Compound & Symmetry & Case & Functional & Remark & Metastable (-/0) thermodynamic transition level above the valence band edge [eV] & Metastable (-/0) thermodynamic transition level below the conduction band edge [eV] \\
\hline
HfO2 & Pca21 & Mg on Hf's site next to Ti on Hf's site & HSE & the host may rearrange around Mg_Hf–Ti_Hf(0) & 1.91 & 4.17 \\